Computed values

r2SCAN + spin-orbit coupling gives free carriers (electrons) in tetragonal AlInMgS4 (space group I-4, #82) a max. power factor/τ (Seebeck magnitude ≥ 100 μV/K, T = 900 K) of 11 ×10¹⁰ W/(m K² s).

r²SCAN gives Ba6Nb2O11 (space group P1) (remark: signs depend on the cell's orientation) a piezoelectric strain tensor component d11 of 2.2 pC/N, a piezoelectric strain tensor component d12 of -1.7 pC/N, a piezoelectric strain tensor component d13 of -0.3 pC/N, a piezoelectric strain tensor component d14 of -0.1 pC/N, a piezoelectric strain tensor component d15 of 0.9 pC/N and a piezoelectric strain tensor component d16 of 2.7 pC/N.